DFT results

With HSE06 hybrid DFT, we obtain for a nearest-neighbor C_i–O_i pair in 4H-SiC (4H phase, -1 charge state, spin-1/2 state, near-Cs symmetry) a total spin population on the C atoms of 0.81 electrons, a total spin population on the O atoms of 0.00 electrons and a total spin population on the Si atoms of 0.18 electrons.